1. Hg4ZnSeTe4 in I-4m2: Stillinger-Weber (force field) lowest optical-branch frequency at the BZ center (negative for an imaginary mode) 30.24 cm-1
2. PtV2Ge4 in R-3m, cell parameters taken from PtNi2Ge4: PBEsol+DMFT max. long-lived d moment (PM state) 1.180 μ_B, maximum instantaneous local moment of a d shell 2.196 μ_B, quasiparticle mass enhancement 1.950
3. HfPd2In in P4/mmm, ε = +1.5% along [100], all other strain components zero: GGA-PBEsol lowest optical-branch frequency at the BZ center (negative for an imaginary mode) 82.66 cm-1
4. IrCo in Pm-3m: LDA (remark: not the ground state) enthalpy of formation 0.28 eV/atom